DFT results

Calculations on TeF₆(OH)⁻ (aq) (pentagonal bipyramidal, S = 0) with B3LYP-D4/C-PCM with no outer waters yield a shortest Te–F bond length of 1.914 Å, a d_max(Te–F) of 1.992 Å and a length of the Te–O(H) bond of 1.927 Å.

With B3LYP-D4/C-PCM with no outer waters, we obtain for TeF₅⁻ (aq) (distorted square pyramid, spin multiplicity 1) a shortest Te–F bond length of 1.943 Å and a d_max(Te–F) of 2.034 Å.